Calculated properties

the LaInOSe2 (110) surface [No. 39] (5.3 Å slab) was studied in HSE, where its ionization potential equals 5.9 eV.

Substitutional phosphorus on the selenium site (PSe) in a sheet of Mo2S2SeTe (1 out of 6) was studied in r²SCAN+rVV10 (remark: doubtful), where its ionization potential equals 5.2 eV.

The (11-20) face of RbNdS2 (rubidium neodymium sulfide) [No. 166] (4.1 Å slab) was studied in r²SCAN, where its ionization potential equals 5.0 eV.

The (001) face of ZrTiO4 (zirconium titanium oxide) [No. 4] (15.3 Å slab) was studied in r²SCAN, where its ionization potential equals 4.1 eV.

Within r²SCAN, the (110) face of Ca2Nb2O7 (calcium niobium oxide) [No. 12] (16.4 Å slab) is found to have an ionization potential of 6.9 eV.

The (010) surface of Cs2BaCd2Se4 [C2/m] (8.9 Å film) was studied in GGA-PBEsol, where its ionization potential equals 3.9 eV.

An ultrathin sheet of InSbO3 [No. 148] (1 ML) was studied in r²SCAN+D3(BJ), where its ionization potential equals 5.8 eV.

the Cu2SnSSe2 (110) surface [No. 36] (11.8 Å slab) was studied in r²SCAN+D3(BJ)-ATM, where its ionization potential equals 5.2 eV.

The (11-20) face of CdHg2Zn2Se5 (cadmium mercury zinc selenide) [No. 160] (6.3 Å slab) was studied in r²SCAN, where its ionization potential equals 5.8 eV.

Within HSE, the (100) surface of Mg2Cd3S5 [I-4m2] (6.1 Å film) is found to have an ionization potential of 6.5 eV.

Within LAK, the AlBN2 (100) surface [No. 115] (9.8 Å slab) is found to have an ionization potential of 5.8 eV.

Within HSE, the (11-20) face of BaIrAlO6 (barium iridium aluminum oxide) [No. 149] (10.1 Å slab) is found to have an ionization potential of 6.7 eV.